First-principles data

* bare (110)-oriented tungsten surface, surface W atom (bonded to 10 W, and to 2 C and Ru of the adsorbate; 0.1 Å below the adsorbate-free surface's top heavy atom; one of 2 alike) beside intact adsorbed tricarbonyl(1,3-cyclohexadiene)ruthenium, coverage = 0.88/nm2: r²SCAN ΔSCF on r²SCAN+rVV10 geometries (remark: its lab check passed, but had no case like this; partly dissociated, with a bond stretched by over 18%) binding energy of the W 4f7/2 photoemission line (zero at the Fermi level, calibrated using one measured line) 31.18 eV, ΔBE(W 4f7/2) vs. the substrate peak -0.21 eV, initial-state component of the W 4f7/2 binding energy shift with respect to the substrate line -0.15 eV, final-state contribution to the W 4f7/2 core-level shift relative to the substrate peak -0.06 eV